Cs₂Se [Fdd2], (010) face, film 19.2 angstroms in thickness by r2SCAN => E_surf 0.09 J m-2
Ag₂AlBSe₄ [I-4], (100) face, film 5.8 angstroms in thickness by MACE-MPA-0 (machine-learned potential) => E_surf 0.42 J m-2
CaIr₂In₇ [I4/mmm], (100) face, film 6.8 angstroms in thickness by r2SCAN => E_surf 0.90 J m-2
CoPd [P-6m2], (11-20) face, film 4.0 angstroms in thickness by PET-OMat-S (machine-learned potential) => E_surf 1.81 J m-2
Ag₄Al [I4/m], (100) face, film 9.5 angstroms in thickness by LDA (remark: doubtful: it includes the strain energy of another functional's geometry) => E_surf 1.45 J m-2
Ru3RhPt2 [P3m1], (11-20) surface, 8.1 Å film by PET-MAD-S 1.6 (machine-learned potential) => E_surf 2.80 J m-2
YScTe [P4/nmm], (100) face, film 10.5 angstroms in thickness by HSE06 (remark: doubtful: it includes the strain energy of another functional's geometry) => E_surf 0.85 J m-2
MgY₃N [R-3c], (10-10) face, film 7.9 angstroms in thickness by PBEsol => E_surf 1.29 J m-2
NaICl₂ [P6₃/mmc], (10-10) face, film 7.6 angstroms in thickness by PBEsol => E_surf 0.07 J m-2
ScZrGe [P4/nmm], (001) face, film 22.5 angstroms in thickness by HISS (remark: doubtful: it includes the strain energy of another functional's geometry) => E_surf 1.02 J m-2
Ta₂Ru₃Al [P4/mmm], (101) face, film 11.8 angstroms in thickness by BEEF-vdW (remark: doubtful: it includes the strain energy of another functional's geometry) => E_surf 2.96 J m-2
In₆HgTe₄ [P-1], (110) face, film 12.1 angstroms in thickness by r2SCAN => E_surf 0.22 J m-2
TaMo₅ [P-3m1], (10-10) face, film 7.7 angstroms in thickness by r2SCAN+D3(BJ)-ATM+SOC (remark: doubtful: it includes the strain energy of another functional's geometry) => E_surf 3.54 J m-2
CuSn4 [P4/nbm], (100) surface, 12.6 Å film by MS0 (remark: doubtful: it includes the strain energy of another functional's geometry) => E_surf 0.66 J m-2
HfTiNbN₃ [P3m1], (11-20) face, film 4.6 angstroms in thickness by BLYP (remark: doubtful: it includes the strain energy of another functional's geometry) => E_surf 2.15 J m-2
In₅Ge [Cmmm], (010) face, film 8.2 angstroms in thickness by PBEsol => E_surf 0.37 J m-2
InSnBi [P3m1], (11-20) face, film 8.5 angstroms in thickness by r2SCAN+SOC (remark: doubtful: it includes the strain energy of another functional's geometry) => E_surf 0.20 J m-2
SnTe₃ [P4/nmm], (100) face, film 8.8 angstroms in thickness by HSE06 (remark: doubtful: it includes the strain energy of another functional's geometry) => E_surf 0.15 J m-2
Mo₂CrRuN₄ [P3m1], (11-20) face, film 7.0 angstroms in thickness by MS-B86bl (remark: doubtful: it includes the strain energy of another functional's geometry) => E_surf 1.92 J m-2
RuCu₅ [C2/m], (100) face, film 3.8 angstroms in thickness by r2SCAN => E_surf 1.84 J m-2
Pt [P63/mmc], (10-10) surface, 9.5 Å film by HSE06 (remark: doubtful: it includes the strain energy of another functional's geometry) => E_surf 1.25 J m-2; vs expt.: Pt (Fm-3m): mean surface energy = 2.28 J/m² (at the melting point)
Ir2Ni [Immm], (010) surface, 12.9 Å film by r2SCAN => E_surf 2.95 J m-2
TlHBr2 [I4/mcm], (100) surface, 11.0 Å film by PBEsol => E_surf 0.11 J m-2
NaClF₂ [R-3m], (10-10) face, film 5.4 angstroms in thickness by HSE06 (remark: doubtful: it includes the strain energy of another functional's geometry) => E_surf 0.29 J m-2